Computed values

TaTiSi (Fmmm) (on the lattice of HfTiSi) was studied in DFT-r2SCAN, where its density of states N(E) averaged over approximately E_F ± 0.2 eV equals 0.682 states/eV per atom, its directionally averaged bare plasma frequency equals 3.465 eV and its direction-averaged ρλ equals 14.88 10⁻¹⁶ Ω m².